{"compound": "β-Si3N4", "space_group": "P63/m", "system": "vanadium (V, which isn't a vacancy) on Si's site, charge -2, spin 3/2, about Cs symmetry, nucleus: N with 2 Si at 1.63 to 1.65 Å and 1 V at 1.98 Å, 1.98 Å from the atom with the most spin, mean of 2 alike", "method": "HSE", "¹⁴N HFC principal value A_ii (lowest in magnitude) [MHz]": -2.63, "intermediate-magnitude principal value of the ¹⁴N hyperfine tensor [MHz]": -3.24, "largest-magnitude principal value of the ¹⁴N hyperfine tensor [MHz]": -3.76, "core-polarization contribution to the ¹⁴N isotropic hyperfine coupling constant [MHz]": 0.01}
{"compound": "hexagonal BN", "system": "Mg_B-Mg_B pair, at the measured lattice, charge -1, spin 1/2, about C1 symmetry, nucleus: N with 2 B at 1.40 Å and 1 Mg at 1.94 Å, 2.73 Å from the atom with the most spin", "method": "HSE", "remark": "this charge is never the stable one", "¹⁴N HFC principal value A_ii (lowest in magnitude) [MHz]": 10.7, "intermediate-magnitude principal value of the ¹⁴N hyperfine tensor [MHz]": 10.9, "largest-magnitude principal value of the ¹⁴N hyperfine tensor [MHz]": 19.5, "core-polarization contribution to the ¹⁴N isotropic hyperfine coupling constant [MHz]": -2.62}
{"compound": "GaN", "system": "Al_Ga-Mn_Ga pair, charge -1, spin 5/2, about C1 symmetry, nucleus: N with 3 Ga at 1.90 to 1.91 Å and 1 Mn at 2.08 Å, 2.08 Å from the atom with the most spin", "method": "HSE", "¹⁴N HFC principal value A_ii (lowest in magnitude) [MHz]": 0.93, "intermediate-magnitude principal value of the ¹⁴N hyperfine tensor [MHz]": 0.95, "largest-magnitude principal value of the ¹⁴N hyperfine tensor [MHz]": 1.89, "core-polarization contribution to the ¹⁴N isotropic hyperfine coupling constant [MHz]": -0.26}
{"compound": "AlN", "system": "Mo_Al, charge +1, spin 1, about C3v symmetry, nucleus: N with 4 Al at 1.87 to 1.90 Å, 4.27 Å from the atom with the most spin, mean of 6 alike", "method": "HSE", "¹⁴N HFC principal value A_ii (lowest in magnitude) [MHz]": 0.26, "intermediate-magnitude principal value of the ¹⁴N hyperfine tensor [MHz]": 0.28, "largest-magnitude principal value of the ¹⁴N hyperfine tensor [MHz]": 0.57, "core-polarization contribution to the ¹⁴N isotropic hyperfine coupling constant [MHz]": -0.03}